Computed values

We ran HSE06 hybrid DFT on a titanium substitutional on hafnium next to a scandium substitutional on hafnium in HfO2 (hafnium(IV) oxide) (Pca21) (charge 0, spin 1/2, about C1 symmetry, nucleus: Ti with 7 O at 1.98 to 2.28 Å, part of the defect, 2.03 Å from the atom with the most spin) (remark: transition-metal guests' couplings missed their lab check; a lower, rearranged state exists; the electron may be partly the host's own; the orbital term is left out, and may be large) and found that its A_dip(⁴⁷Ti) (A∥ = A_iso + 2A_dip) is -0.20 MHz.
We ran r²SCAN on HSE06 geometries on a titanium substitutional on silicon next to a nitrogen substitutional on carbon in 4H-carborundum (P63mc) (4H polytype, charge 0, spin 1/2, on the hexagonal site of C and the quasi-cubic site of Si, about Cs symmetry, nucleus: Ti with 3 C at 2.01 to 2.13 Å and 1 N at 2.11 Å, part of the defect and with the most spin) (remark: transition-metal guests' couplings missed their lab check; the orbital term is left out, and may be large; in a test radical the isotropic part was over 25% off the all-electron value) and found that its A_dip(⁴⁷Ti) (A∥ = A_iso + 2A_dip) is 11.3 MHz.